tetragonal Nb2TcSe [P4/nmm] was studied in r2SCAN, where its shear modulus of elasticity equals 35 GPa and its E equals 92 GPa. cubic NaCaNi2H6 [Fm-3m] was studied in PBEsol, where its shear modulus of elasticity equals 63 GPa and its E equals 155 GPa. rock salt ScAs was studied in r2SCAN, where its shear modulus of elasticity equals 61 GPa and its E equals 150 GPa. orthorhombic Sc3Se4 [Cmmm] was studied in r2SCAN, where its shear modulus of elasticity equals 46 GPa and its E equals 111 GPa. Within r2SCAN, orthorhombic Li2Ba3Fe4As6 [Fmmm] is found to have a shear modulus of elasticity of 29 GPa and an E of 73 GPa. rhombohedral InSiAsSe [R3m] was studied in r2SCAN+rVV10, where its shear modulus of elasticity equals 20 GPa and its E equals 50 GPa. Within r2SCAN, orthorhombic SrSbO2Br [Cmcm] is found to have a shear modulus of elasticity of 27 GPa and an E of 68 GPa. Within r2SCAN+rVV10, SC16 GaAs [Pa-3] is found to have a shear modulus of elasticity of 53 GPa and an E of 127 GPa. Experiment gives GaAs (F-43m) a shear modulus of 47 GPa (polycrystal, 298 K) and a Young's modulus of 116 GPa. tetragonal Ta4GaC4 [I4/m] was studied in PBEsol, where its shear modulus of elasticity equals 59 GPa and its E equals 162 GPa. Within r2SCAN, tetragonal AgCd2AlS4 [I-42m] is found to have a shear modulus of elasticity of 19 GPa and an E of 52 GPa. Within r2SCAN+rVV10, PbBi2S4 [R-3m] is found to have a shear modulus of elasticity of 23 GPa and an E of 58 GPa. Within r2SCAN, orthorhombic SrInSn4 [Immm] is found to have a shear modulus of elasticity of 21 GPa and an E of 53 GPa.